DFT results

trigonal GST-427, neutral missing Ge atom (site 2 of 2), 52-atom supercell; hybrid DFT (HSE06); calculated largest Eg near the Fermi energy: 0.568 eV; calculated ε(lowest unoccupied) − ε(highest occupied): 0.000 eV
Ag3GaAl2 in Pmmn; DFT (PBEsol) (remark: without LO-TO splitting); highest optical phonon frequency at Γ: 267 cm^-1
Tl5F3Br2 in C2/m, substitutional S impurity at the F site (4-fold site), 1/9 substitution; DSH (remark: doubtful); total spin moment ms of the cell: 1 Bohr magnetons; highest spin moment of any atom: 0.352 Bohr magnetons
(100) Ag2CuPS4 surface in I-4, 13.8 Å thick film; HSE03; IP: 6.29 eV
ytterbium oxybromide (YbOBr) in P4/nmm, two-dimensional crystal, 1-layer slab; rVV10; cleavage energy: 0.35 J/m2
ZrPt3Se5Te3 in P3m1, substitutional I impurity at the Se site (site 5 of 5), 1/15 substitution; DFT (r2SCAN) (remark: doubtful: it includes the strain energy of another functional's geometry); energy of substitution: 0.48 eV
rubidium pentafluoroantimonate (Rb2SbF5) in Cmcm; DFT (r2SCAN); V/N: 18.6 Å3/atom
(11-20) SrHOI surface in P63mc, 4.2 Å thick film; hybrid DFT (HSE06); γ_surf: 0.27 J/m2
(10-10) Ti3IrCo2 surface in P-3m1, 7.3 Å thick film; vdW-DF-cx (remark: doubtful); highest spin moment of any atom: 0.004 Bohr magnetons
barium chromate (BaCrO4) in Cmcm, (001)-oriented surface, 11.9 Å thick film; v2-sregTM; electron affinity χ: 4.31 eV
MgSc2MoO6 in R3, neutral Sc antisite on the Mo site, 40-atom cell, μi = μi(pure element); DFT (PBEsol); defect formation enthalpy ΔHf: -5.38 eV
strontium dialuminate (SrAl4O7) in C2/c, substitutional Na impurity at the Sr site, 1/4 substitution; WC; total spin moment ms of the cell: 1 Bohr magnetons; highest spin moment of any atom: 0.495 Bohr magnetons
CrCoPt2 in P4/mmm, neutral Co antisite on the Pt site, 32-atom cell, μi = μi(pure element); DFT (r2SCAN) (remark: doubtful: the cell may not be fully relaxed); defect formation enthalpy ΔHf: 0.97 eV
(100) Y3Cu2 surface in Cmmm, 4.4 Å thick film; hybrid DFT (HSE06); calculated VBM–CBM gap: 0.00 eV
Ga6PSb5 in Pmm2, substitutional Al impurity at the Ga site (site 3 of 4), 1/24 substitution; PET-OMat-S (machine-learned potential); energy of substitution: 0.01 eV
LaCuAlSi2 in I-4m2, (100) surface, 4.1 Å film; hybrid DFT (HSE06) (remark: doubtful); near-Fermi-level density of states (DOS, window half-width ≈ 0.2 eV): 0.588 states/eV per atom
(110) Ti8Nb surface in I4/mmm, 18.4 Å thick film; vdW-DF3-opt1 (remark: doubtful: it includes the strain energy of another functional's geometry); γ_surf: 1.87 J/m2
BaIr2 in P4332, (001) surface, 10.0 Å film; r2SCAN+SOC; γ_surf: 1.40 J/m2
Sc3Pd2In3 in P-62m, neutral In antisite on the Sc site, 24-atom supercell; DFT (r2SCAN); avg. 1NN radial relaxation around the defect (+ outward, − inward): 0.011 angstrom; maximum host-atom displacement: 0.108 angstrom
In2Se2S3 in C2/m; B3PW91; calculated VBM–CBM gap: 1.77 eV
Rh2NiZn4 in I4/mmm; vdW-DF2; near-Fermi-level density of states (DOS, window half-width ≈ 0.4 eV): 0.250 states/eV per atom
Y2TeSe2 in C2/m; evGW@r2SCAN; calculated VBM–CBM gap: 1.99 eV
RbAuHgS2 in P-1, substitutional N impurity at the S site, 1/12 substitution; hybrid DFT (HSE06); calculated ε(lowest unoccupied) − ε(highest occupied): 1.250 eV; total spin moment ms of the cell: 1 Bohr magnetons; highest spin moment of any atom: 0.477 Bohr magnetons
Cs2TlTiCl6 in R-3, Te substituting for Cl, 1 in 18; DFT (PBEsol); total spin moment ms of the cell: 2 Bohr magnetons; highest spin moment of any atom: 0.728 Bohr magnetons